According to DFT-HSE06, rock salt hafnium nitride (space group Fm-3m, No. 225) (under +5.4% shear between [110] and [001]) has a density of states within about 0.2 eV of the Fermi level of 0.249 states/eV per atom, a mean Fermi velocity of 12.62 10⁵ m/s and a shear stress of 7.233 GPa. At the LAK level, Ti2TaSn (space group Fm-3m, No. 225) shows a density of states within about 0.2 eV of the Fermi level of 0.836 states/eV per atom and a mean Fermi velocity of 3.025 10⁵ m/s. According to OFR2, SrCa3Li2 (space group P4mm, No. 99) has a density of states within about 0.2 eV of the Fermi level of 1.022 states/eV per atom. At the DFT-HSE06 level, YSi2 (space group P6/mmm) shows a density of states within about 0.2 eV of the Fermi level of 0.560 states/eV per atom and a mean Fermi velocity of 7.184 10⁵ m/s. At the DFT (LDA) level, NbNi (space group Pmma) shows a density of states within about 0.2 eV of the Fermi level of 1.034 states/eV per atom and a mean Fermi velocity of 3.207 10⁵ m/s. According to DFT-HSE06, Ru3Al2Sn (space group P-3m1, No. 164) (cell parameters taken from Fe3Al2Sn) has a density of states within about 0.2 eV of the Fermi level of 0.326 states/eV per atom. According to HSE12, PbGe (space group C2/m, No. 12) (2 GPa) has a density of states within about 0.2 eV of the Fermi level of 0.059 states/eV per atom. According to rVV10, Zr2TiTe6 (space group R-3, No. 148) has a density of states within about 0.2 eV of the Fermi level of 0.438 states/eV per atom, a shear modulus (Hill average) of 18.73 GPa, a Young's modulus (Hill average) of 46.80 GPa, an elastic constant C11 of 69.95 GPa, an elastic constant C12 of 17.94 GPa and an elastic constant C13 of 16.70 GPa. At the MS-PBEl level, Zr2AuAg (space group Cmmm, No. 65) (cell parameters taken from Zr2AuZn) shows a density of states within about 0.2 eV of the Fermi level of 0.920 states/eV per atom and a mean Fermi velocity of 5.247 10⁵ m/s. According to DFT-HSE06, CaLiAuAl (space group Cmc21, No. 36) has a density of states within about 0.2 eV of the Fermi level of 0.344 states/eV per atom. At the DFT-r2SCAN level, TiWTaC3 (space group P3m1, No. 156) shows a density of states within about 0.2 eV of the Fermi level of 0.348 states/eV per atom. According to optB86b-vdW, SrAg3Ga (space group I4mm, No. 107) has a density of states within about 0.2 eV of the Fermi level of 0.473 states/eV per atom. At the HISS level, ZrNbSi2 (space group P21/m) shows a density of states within about 0.2 eV of the Fermi level of 0.345 states/eV per atom. At the DFT-PBEsol level, Nb2Ta2CN3 (space group P3m1, No. 156) (cell parameters taken from Nb2Mo2CN3) shows a density of states within about 0.2 eV of the Fermi level of 0.484 states/eV per atom. According to vdW-DF-cx, Li2MgCd (space group Fm-3m, No. 225) has a density of states within about 0.2 eV of the Fermi level of 0.348 states/eV per atom and a mean Fermi velocity of 9.927 10⁵ m/s. According to r2SCAN+D3(BJ)-ATM, Ta2Nb5 (space group I4/mmm) has a density of states within about 0.2 eV of the Fermi level of 1.386 states/eV per atom. According to WC, Y2BiO2 (space group I4/mmm, No. 139) (-1.2% biaxial strain parallel to (100)) has a density of states within about 0.2 eV of the Fermi level of 0.123 states/eV per atom. According to SCAN+rVV10, InLaAg2 (space group Fm-3m) has a density of states within about 0.2 eV of the Fermi level of 0.350 states/eV per atom and a mean Fermi velocity of 6.997 10⁵ m/s. According to DFT (LDA), Ta2W (space group I4/mmm) has a density of states within about 0.2 eV of the Fermi level of 0.884 states/eV per atom and a mean Fermi velocity of 5.625 10⁵ m/s. According to MVS, TiWSi (space group P4/nmm) (on the lattice of TiVSi) has a density of states within about 0.2 eV of the Fermi level of 0.518 states/eV per atom. According to DFT-HSE06, NbW (space group Fd-3m, No. 227) (-1% uniaxial strain parallel to [001]) has a density of states within about 0.2 eV of the Fermi level of 0.603 states/eV per atom, a mean Fermi velocity of 7.859 10⁵ m/s, an energy relative to the unstrained cell of 1.528 meV/atom and a uniaxial stress, positive in tension of -3.131 GPa. At the LAK level, CaPdAlSi2 (space group I-4m2, No. 119) shows a density of states within about 0.2 eV of the Fermi level of 0.206 states/eV per atom. At the optB88-vdW level, Au3Zn (space group Cmmm, No. 65) (cell parameters taken from Au3Ag) shows a density of states within about 0.2 eV of the Fermi level of 0.272 states/eV per atom. At the r2SCAN+D3(BJ)-ATM level, Hf3NbN3 (space group R3m, No. 160) shows a density of states within about 0.2 eV of the Fermi level of 0.380 states/eV per atom.